* reaction SiH3N(CH3)2* → N(CH3)2* + SiH3* on Si-terminated CoSi2(111) precovered with 2.7 Me-amd per nm², 1.49 nm² cell, Me-amd: N,N'-dimethylacetamidinate: RPBE//rev-vdW-DF2 (remark: the layer has a lower arrangement that the search missed; the layer rearranges into a higher form than its reference, and a lower one may exist; only an estimate, as no saddle converged; it binds differently on the clean surface; the clean surface's cell may differ in width; the clean surface's value is doubtful) coverage-induced shift of the transition-state energy from its clean-surface value, both relative to the gas phase 2.12 eV
* dissociation of adsorbed CH3CH(CH3)OH into adsorbed CH3CH(CH3)O and H on CH2CHCH2-precovered Ru(0001) (2.9 CH2CHCH2 per nm²), 1.02 nm² cell: r2SCAN+rVV10//rev-vdW-DF2 (remark: the same calculation in rev-vdW-DF2 missed its lab check on clean surfaces' barriers; it binds differently on the clean surface) coverage-induced shift of the transition-state energy from its clean-surface value, both relative to the gas phase 0.00 eV
* reaction SiH3N(CH3)2* → SiH2N(CH3)2* + H* on Si-terminated TaSi2(10-12) precovered with 7.9 CH3 per nm², 1.53 nm² cell: r2SCAN+rVV10//rev-vdW-DF2 (remark: the same calculation in rev-vdW-DF2 missed its lab check on clean surfaces' barriers; the layer has a lower arrangement that the search missed; the surface itself rearranges; it binds differently on the clean surface) coverage-induced shift of the transition-state energy from its clean-surface value, both relative to the gas phase 2.08 eV
* IrCl3(a) → IrCl2(a) + Cl(a) on the Ir(111) surface with a preadsorbed silicon density of 7.8 atoms/nm², 1.03 nm² cell: RPBE//rev-vdW-DF2 (remark: the surface itself rearranges; the clean surface's value is doubtful) coverage-induced shift of the transition-state energy from its clean-surface value, both relative to the gas phase -1.16 eV
* WOF4* → WF4* + O* step on Si-terminated t-WSi2(112) at a N(CH3)2 precoverage of 3.2 nm⁻², 1.24 nm² cell: rev-vdW-DF2 (remark: this method missed its lab check on clean surfaces' barriers; the barrier may be too high, as the path starts above the reactants' lowest state; the surface itself rearranges; a lower path, on which other bonds change too, may exist; only an estimate, as no saddle converged; the clean surface's value is doubtful; further bonds break past the saddle) coverage-induced shift of the transition-state energy from its clean-surface value, both relative to the gas phase -0.67 eV
* reaction Rh(CH2CHCHCH2)(Cp)* → Rh(CH2CHCCH2)(Cp)* + H* on Rh(211) precovered with 7.3 CO per nm², 1.78 nm² cell: optB88-vdW//rev-vdW-DF2 (remark: the same calculation in rev-vdW-DF2 missed its lab check on clean surfaces' barriers; it binds differently on the clean surface) coverage-induced shift of the transition-state energy from its clean-surface value, both relative to the gas phase 0.38 eV
* reaction MoCp2Cl2* → Mo(cyclo[CCHCHCHCH])CpCl2* + H* on Mo(110) precovered with 11.4 H per nm², 1.75 nm² cell: r2SCAN+rVV10//rev-vdW-DF2 (remark: the same calculation in rev-vdW-DF2 missed its lab check on clean surfaces' barriers; it binds differently on the clean surface) coverage-induced shift of the transition-state energy from its clean-surface value, both relative to the gas phase 1.28 eV
* SiH3CH3(ads) → SiH2CH3(ads) + H(ads) on C54 TiSi2(111) (Si termination, CH3 precoverage 10.3 nm⁻²), 1.36 nm² cell: rev-vdW-DF2 (remark: this method missed its lab check on clean surfaces' barriers; the layer has a lower arrangement that the search missed; the barrier may be too high, as the path starts above the reactants' lowest state; the surface itself rearranges; counts from the reactant's rearranged layer; may include a further rebuilding of the surface; it binds differently on the clean surface; the clean surface's value is doubtful) coverage-induced shift of the transition-state energy from its clean-surface value, both relative to the gas phase 2.42 eV